First-principles data

RPBE//rev-vdW-DF2 gives SiHI2* dissociation into SiI2* and H* on the Si-terminated C49-TiSi2(021) surface (a < c < b) (remark: not checked against measurements; the surface itself rearranges; an adsorbate has partly split) a Δ_rE for separately adsorbed species of -0.46 eV.

HSE06-D3(BJ)//r2SCAN+rVV10 predicts that the reaction HfCl4 → HfCl3* + Cl* on amorphous Al2O3 with 7.2 OH per nm² (1.11 nm² cell) (remark: not checked against measurements; one patch of a glass that a learned potential made; other bonds change too; the product is barely a minimum; the slab has a lower form) has an energy of the adsorbed products relative to the separated reactants of -2.59 eV.

optB88-vdW//rev-vdW-DF2 gives the reaction Ir(acac)(CO)2* + O* → Ir(CH3C(O)CC(CH3)O)(CO)2* + OH* on Ir(211) (acac: acetylacetonate) (remark: this method puts whole depositions too far uphill) a Δ_rE for separately adsorbed species of -0.12 eV.

r2SCAN+rVV10//rev-vdW-DF2 predicts that the reaction RhF5(a) → RhF4(a) + F(a) on RhSi(011) in the MnP structure with Si termination (axes b < a < c) (remark: this method puts whole depositions too far uphill) has a Δ_rE for separately adsorbed species of -2.40 eV.

HSE06-D3(BJ)//r2SCAN+rVV10 with a ωB97M-V cluster correction predicts that the reaction O-SiH2I* + H → O-SiHI* + H2 (hydrogen abstraction by a radical; following O-H* + SiH2I2 → O-SiH2I* + HI; the grafted Si is bonded to one O of the surface) on α-cristobalite SiO2(101) surface with 4.9 single silanol groups/nm² (in-plane supercell area of 1.63 nm²) (remark: not checked against measurements) has an E_rxn (non-interacting reactants to non-interacting products) of -0.58 eV, a ΔE (separated reactants → adsorbed products, before desorption) of -0.69 eV and an energy change on desorption of the product molecule (adsorbed → gas) of 0.10 eV.

optB88-vdW//rev-vdW-DF2 predicts that the CH3OH* + Cl* → CH3O* + HCl* step on the (111) surface of Rh (remark: not checked against measurements) has a Δ_rE for separately adsorbed species of 1.28 eV.

r2SCAN+rVV10//rev-vdW-DF2 gives H atom transfer from adsorbed CH3C(CH)CH to the Si-terminated Mo3Si(110) surface, leaving CH3C(C)CH* (remark: not checked against measurements) a Δ_rE for separately adsorbed species of 0.28 eV.

r2SCAN+rVV10 predicts that the reaction Hf(NMe2)4 → C8H23HfN4* + H* (by C-H scission, with the H going to the surface's N; Hf(NMe2)4 = tetrakis(dimethylamido)hafnium) on bare TiN(100) slab (A = 1.16 nm² per cell) (remark: not checked against measurements) has an energy of the adsorbed products relative to the separated reactants of -1.96 eV.

optB88-vdW//rev-vdW-DF2 gives the reaction Ru(C6H6)(tmm)* + O* → Ru(cyclo[CCHCHCHCHCH])(tmm)* + OH* on Ru(0001) (tmm: trimethylenemethane) (remark: this method puts whole depositions too far uphill) a Δ_rE for separately adsorbed species of -2.17 eV.

optB88-vdW//r2SCAN+rVV10 gives the reaction O-H* + SnCl4 → O-SnCl3* + HCl on a-Si2N2O with mixed termination (1.7 NH2 + 3.4 OH + 3.4 NH per nm²) (A = 1.18 nm² per cell) (remark: not checked against measurements; its edge-sharing tetrahedra may be unusually reactive; one patch of a glass that a learned potential made; the slab has a lower form) an energy of the adsorbed products relative to the separated reactants of -0.48 eV, a reaction energy to the fully separated products, referenced to the separated reactants of -0.22 eV and an energy cost of desorbing the volatile by-product of 0.26 eV.

optB88-vdW//rev-vdW-DF2 predicts that the HCOOH* + O* → HCOO* + OH* step on the (321) surface of Mo (remark: not checked against measurements) has a Δ_rE for separately adsorbed species of -0.71 eV.

rev-vdW-DF2 gives the dissociation of adsorbed Al(C2H5)3Cl into adsorbed Al(C2H5)3 and Cl on the Al/Co-terminated CoAl(110) surface (remark: this method puts whole depositions too far uphill) a Δ_rE for separately adsorbed species of -0.39 eV.

RPBE//rev-vdW-DF2 predicts that the decomposition of the SiO adsorbate to O and Si adatoms on mixed Al/Rh-terminated RhAl(110) (remark: not checked against measurements) has a Δ_rE for separately adsorbed species of 0.55 eV.

RPBE//r2SCAN+rVV10 gives the reaction MoO2Br2 → MoO2Br* + Br* on clean Cu(111) (A = 0.88 nm² per cell) (remark: not checked against measurements) an energy of the adsorbed products relative to the separated reactants of -0.02 eV.

r2SCAN+rVV10//rev-vdW-DF2 gives breakdown of CHCHC already adsorbed on cobalt (0001) into CHC* and CH* (remark: not checked against measurements) a Δ_rE for separately adsorbed species of -0.01 eV.

r2SCAN+rVV10//rev-vdW-DF2 gives the elementary step TaI5* + AlI2* → TaI4* + AlI3* on Al-terminated Al3Ta(110) (remark: this method puts whole depositions too far uphill) a Δ_rE for separately adsorbed species of -1.50 eV.